We ran r²SCAN on La₂PI₂ (No. 164) (remark: without dispersion, so weakly bound layers or chains may lie too far apart) and found that its cell length a is 4.352 Å and its unit cell dimension c is 11.212 Å.
When a Zn atom (bonded to 5 O; 3.77 Å from the defect) at an O vacancy holding one H (charge +1; as H on metal; the missing O was bonded to 3 Ga; nearest metals Ga at 2.0 Å, Ga at 2.4 Å, Ga at 2.5 Å, Ga at 3.1 Å and Zn at 3.5 Å) in gallium zinc oxide (amorphous, 5 Ga per 1 Zn) is calculated with r²SCAN (remark: such values missed their lab check; a learned potential made the glass), the ⁶⁷Zn NQCC (C_Q) is -18.2 MHz and the quadrupolar asymmetry is 0.12.
We ran ωB97M-V//ωB97X-D3(BJ) on the splitting of InO(OH)⁺ in vacuum into neutral InO and the OH cation (remark: not checked against measurements) and found that its energy change on dissociation at 0 K is 6.72 eV.
We ran r2SCAN + a Boltzmann size-effect model on InMgLi₂ (No. 225) ((001) top surface, current in that plane and perpendicular to [110], single crystal with fully diffuse surfaces) (remark: not checked against measurements; its bulk resistivity comes from a calculation that missed its lab check) and found that its resistivity of a 5 nm wide square wire at 295 K is 33.2 μΩ-cm, its resistivity of a 10 nm wide square wire at 295 K is 20.8 μΩ-cm and its resistivity of a 20 nm wide square wire at 295 K is 14.5 μΩ-cm.
When an ordered monolayer of the carboxylic acid C12H24O2 (R-COOH → RCOO* + ½ H2, R = undecyl) on pristine Cu(100) (5.26 molecules per nm², 2 per cell) is calculated with rev-vdW-DF2 (remark: not checked against measurements), the average reaction energy per adsorbate (uncoated surface and gas as reference, negative = favourable) is -1.78 eV, the area-normalized reaction energy with respect to the uncoated substrate and the vapor (negative values favorable) is -9.4 eV/nm² and the substrate work function before coating is 4.82 eV.
When the aqueous-phase reaction of SiH₂(NH₂)–NHSiH₃ (hydrogen-rich nitride or polysilazane cluster model) with HF plus H₃O⁺ that breaks the Si–N bond (3 further explicit waters, etchant at 1 mol/L, its parts already together, associative path) is calculated with ωB97M-V/SMD//B3LYP-D4 (remark: this method missed its lab check), the Eel(TS4, H transfer) − Eel(separated reactants) is -147.8 kJ/mol, the ΔE(INT4, adduct) vs. separated reactants is -170.9 kJ/mol and the electronic energy change from the isolated reactants to the product complex is -188.3 kJ/mol.
We ran scalar-relativistic CCSD(T) on a neutral Cu atom interacting with a neutral Zr atom in vacuum (lowest electronic state found, relative to the separate atoms) (remark: not checked against measurements) and found that its interaction energy ΔE_int at 0.8 Å is 312.8 eV, its interaction energy ΔE_int at 0.9 Å is 186.0 eV and its interaction energy ΔE_int at 2.2 Å is -1.166 eV.
When interstitial O in amorphous In-Ga-Zn oxide (In:Ga:Zn = 1:1:4) (at a site where it rests at charge 0 as a peroxide ion, with O bonded to Zn at 2.00 Å, In at 2.23 Å, and O bonded to Zn at 1.97 Å, Zn at 1.98 Å) is calculated with HISS (remark: a learned potential made the glass; not checked against measurements, and a related check on crystals missed; a single hole may be bound too weakly; one site in one model; includes a lasting rearrangement of the glass; a lower form of another sort isn't counted), the effective Hubbard correlation energy U of the defect is -0.54 eV.
When GaN (hexagonal, P63mc) with 2.78% Be occupancy on the Ga site (1.2×10²¹ cm⁻³) (periodic array of neutral dopants, at the undoped r2SCAN lattice, no spin-orbit coupling) is calculated with HSE06 on r2SCAN geometries (remark: not checked against measurements), the Fermi-surface band velocity as a fraction of the undoped band's, corrected for folding by the dopant superlattice is 1.06, the Bloch spectral weight of the unfolded band at the Fermi level EF is 90 %, the Be-projected weight of the band at EF is 0.6 % and the percentage contribution of the replaced atom to the undoped band at the Fermi level is 0.6 %.
We ran r2SCAN on HSE06 geometries on the complex formed by a native carbon interstitial and a native carbon interstitial (Cᵢ–Cᵢ) in C (No. 227) (charge +1, spin 1/2, about C2h symmetry, nucleus: C with 4 C at 1.41 to 1.60 Å, 1.98 Å from the atom with the most spin, mean of 2 alike) (remark: in a test radical the isotropic part was over 25% off the all-electron value) and found that its isotropic HFCC for ¹³C is 34.0 MHz and its ¹³C anisotropic hyperfine parameter b (A∥ = a + 2b) is 2.76 MHz.
We ran LAK on r2SCAN geometries on a Ga atom (bonded to 5 O; 2.35 Å from the defect) at interstitial H (charge +1; as a hydroxyl; nearest metals Ga at 2.4 Å, Ga at 2.5 Å, In at 2.7 Å, Ga at 2.8 Å and Ga at 3.0 Å) in indium gallium oxide (amorphous, 1 In per 5 Ga) (remark: such values missed their lab check; a learned potential made the glass) and found that its ⁷¹Ga quadrupolar coupling constant C_Q is 7.6 MHz.
When Zn at the coincidence interface of Ru(0001) with Ti-terminated TiN(111) (one solute atom per 1.01 nm², matched at 16:13 surface cells, rotated by 13.9°, TiN strained by 0.3% and 0.3%) is calculated with r²SCAN (remark: this method missed its lab check; an idealized interface, with no sites tried inside the TiN; the conductor would break within itself first), the Rice-Wang change in cleavage work per impurity atom (negative when embrittling), impurity left on the TiN side of the cleaved interface is -0.21 eV and the segregation-induced change in W_sep per unit area (solute staying on the TiN fracture surface) is -0.03 J/m².